When Cd2Zn2SeTe3 (space group P3m1) is calculated with Stillinger-Weber (force field), the incompressibility is 50 GPa. We ran GFN1-xTB (tight binding) on ordered Si0.5Sn0.5 (space group P6_3mc, #186) and found that its incompressibility is 64 GPa. When VMnIrRh (space group Pmmm, #47) is calculated with r2SCAN (remark: doubtful), the incompressibility is 208 GPa. We ran r2SCAN on BaSnV2O8 (space group P-3m1) (on the lattice of BaTiV2O8) and found that its incompressibility is 97 GPa. When Ir3Zn4 (space group R-3m, #166) is calculated with PBEsol, the incompressibility is 184 GPa. We ran PET-OMat-S (machine-learned potential) on Fe3Cu3C2 (space group R32, #155) and found that its incompressibility is 168 GPa. We ran r2SCAN on BaFePtP2 (space group F222) and found that its incompressibility is 75 GPa. We ran PBEsol on TiZn7 (space group Fm-3m, #225) and found that its incompressibility is 96 GPa. We ran MACE-MPA-0 (machine-learned potential) on CoMo2Ni3GeSi5 (space group P4mm, #99) and found that its incompressibility is 157 GPa. We ran PBEsol on K2PbHfSe4 (space group P2/m) and found that its incompressibility is 38 GPa. We ran PBEsol on ReFe2Al (space group F-43m, #216) (on the lattice of MnFe2Al) and found that its incompressibility is 271 GPa. We ran r2SCAN on PbPtO4 (space group P2/m, #10) and found that its incompressibility is 157 GPa. We ran PET-MAD-S 1.6 (machine-learned potential) on TaNb2W5 (space group Cmmm, #65) and found that its incompressibility is 188 GPa. When NbCoNi (space group Cmcm) is calculated with HSE06, the incompressibility is 238 GPa. We ran PBEsol on Cu9Zn2Ge (space group P4/mmm) and found that its incompressibility is 152 GPa. We ran r2SCAN on TaPd2Au (space group I4/mmm, #139) and found that its incompressibility is 222 GPa. When Cu2CaSiS3Se (space group Cm, #8) is calculated with PBEsol, the incompressibility is 67 GPa. When BaMg2P2O8 (space group P-3) is calculated with SevenNet-0 (machine-learned potential), the incompressibility is 65 GPa. When MgHf2Ni4Al (space group P-31m, #162) is calculated with PET-OMat-S (machine-learned potential), the incompressibility is 137 GPa. When Hf2PtNiGe2 (space group R3m) is calculated with PBEsol, the incompressibility is 161 GPa. We ran r2SCAN on Y2Pt3PdGa2 (space group P3m1, #156) and found that its incompressibility is 134 GPa. When RbInP (space group C2/m, #12) is calculated with PET-MAD-S 1.6 (machine-learned potential), the incompressibility is 29 GPa. When Ir8Ge (space group I4/mmm) is calculated with PET-OMat-S (machine-learned potential), the incompressibility is 290 GPa. We ran PET-OMAD-S (machine-learned potential) on PbO (space group Fm-3m, #225) (on the lattice of BaO) and found that its incompressibility is 31 GPa. When unstrained PbO (massicot (β-PbO), Pbcm) is measured, the bulk modulus is 23 GPa (298 K, isothermal). We ran PBEsol on CsHg (space group Pm-3m, #221) and found that its incompressibility is 9 GPa. When Lu2Zr2S7 (space group Fd-3m, #227) (on the lattice of La2Zr2S7) is calculated with PBEsol, the incompressibility is 61 GPa. We ran r2SCAN on ZrPd5Zn (space group P4/mmm, #123) and found that its incompressibility is 154 GPa. When seifertite (SiO2) (space group Pbcn, #60) is calculated with PBEsol, the incompressibility is 309 GPa. Experimentally, SiO2 (phase not stated) has a bulk modulus of 38 GPa (silica). We ran MACE-MPA-0 (machine-learned potential) on Cu2In2SnSb (space group R3m) (on the lattice of Au2In2SnSb) and found that its incompressibility is 30 GPa. When ordered ZrTaSi0.25Ge0.75 (space group Pm, #6) is calculated with PET-OMAD-S (machine-learned potential), the incompressibility is 149 GPa. When Pt3CuAl2 (space group P3m1) (on the lattice of Ni3CuAl2) is calculated with PBEsol, the incompressibility is 465 GPa. We ran PET-OMat-S (machine-learned potential) on Ti3Pd4Si4 (space group Immm, #71) and found that its incompressibility is 157 GPa.